First-principles data

trigonal ScTlGeCl<sub>6</sub> in P312, (11-20) face, d<sub>slab</sub> = 6.7 Å / r²SCAN / CBM depth below vacuum: 3.5 eV
enargite-type Cu<sub>3</sub>SbS<sub>4</sub> / r2SCAN-L / electronic density of states near the Fermi level (within about 0.4 eV): 0.260 states/eV per atom
orthorhombic ordered Cd<sub>0.4</sub>Zn<sub>0.6</sub>S<sub>0.6</sub>Se<sub>0.4</sub> in Imm2 / GGA-PBEsol / mean atomic volume: 23 Å^3/atom
monoclinic Ge<sub>3</sub>Se<sub>4</sub> in C2/m, (010) face, d<sub>slab</sub> = 9.3 Å / HSE / calculated E<sub>g</sub>: 0.0 eV
Sr2PbF6 in Immm / GGA-PBEsol / mean atomic volume: 16 Å^3/atom
orthorhombic ordered NbNiGe<sub>0.5</sub>Si<sub>0.5</sub> in Pmc2<sub>1</sub>, (010) face, d<sub>slab</sub> = 21.3 Å / r²SCAN / mean nearest-neighbor separation: 2.418 Å / vertical distance between the film's topmost and bottommost nuclei: 20.07 Å / minimum interatomic distance: 2.269 Å
cubic Mo<sub>3</sub>Rh in Pm-3n / SevenNet-0 (machine-learned potential) / Hill-averaged shear modulus G<sub>H</sub>: 71.50 GPa / polycrystalline Young's modulus (Hill): 197.7 GPa / C11: 453.3 GPa / C12: 193.7 GPa / C44: 46.87 GPa / Poisson's ratio (Hill): 0.382
monoclinic IrSbAs in P2<sub>1</sub>/c, (001) face, d<sub>slab</sub> = 11.7 Å / HSE / E<sub>vac</sub> − E<sub>F</sub>: 4.7 eV